First-principles data

compound; symmetry; case; method; energy difference ΔE with respect to the unstrained lattice [meV per atom]; mean in-plane stress (negative in compression) [GPa]
CuZnAs; F-43m; +2% biaxial strain in the (001) plane, other dimensions held; PET-MAD-S 1.6 (machine-learned potential); 7.095; 3.277